| Formula | Space group | System | Method | Remark | Ionization potential (IP) [eV] |
|---|---|---|---|---|---|
| SnGe2 | C2/m, monoclinic | (001) slab, 8.2 Å film, hydrogen-capped | DFT-HSE06 | doubtful: this k-mesh is coarse for a metal | 4.57 |
| Ga4NP3 | P3m1 | (11-20) surface, 9.2 Å film | DFT-HSE06 | - | 5.74 |
| Li2NbO3 | C2/m, monoclinic | (010) slab, 13.2 Å film | DFT-HSE06 | - | 4.39 |
| SnZnSSe | - | sheet | DFT-HSE06 | doubtful | 6.15 |
| Cs2VF4 | I4/mmm | (001) surface, 7.3 Å film | DFT-r2SCAN | not the ground state | 0.92 |
| Re2SeTe3 | P-1 | sheet, 2 layers | r²SCAN+rVV10 | - | 4.92 |
| Sn2Se3 | Pnma | (001) surface, 21.4 Å film | MS1 | - | 5.18 |
| zinc silicate | I-42m, tetragonal | (100) slab, 9.4 Å film | DFT-PBEsol | - | 7.77 |
| magnesium sulfate | I41/amd, tetragonal | (110) slab, 7.0 Å film | r²SCAN+rVV10 | - | 8.22 |
| CsSnBi | P63mc | (11-20) surface, 9.2 Å film | LAK | - | 3.36 |
| Mg3BN3 | P4/mmm | (110) surface, 10.9 Å film | HISS | - | 4.53 |
| MnPt3O8 | R-3m, rhombohedral | ultrathin sheet, 1 layer | optB88-vdW | not the ground state | 7.21 |